First-principles data

crystal	case	theory	remark	energy of the doublet relative to the quartet [kJ/mol]
gaseous Co(SiCl3)Cl	-	PW6B95-D3(BJ)//ωB97X-D3(BJ)	a ground state's spin is unsure	19.3
gaseous Co(SiCl3)(acac)	acac: acetylacetonate	ωB97M-V//ωB97X-D3(BJ)	-	34.3
gaseous Ir(CH3C(O)O)F5	-	PBE0-D3(BJ)//ωB97X-D3(BJ)	the doublet is spin-contaminated, so the true gap may be twice this; strong spin-orbit coupling is left out	21.1
gaseous Co(SiHCl2)Cl	-	ωB97M-V//ωB97X-D3(BJ)	a ground state's spin is unsure	20.5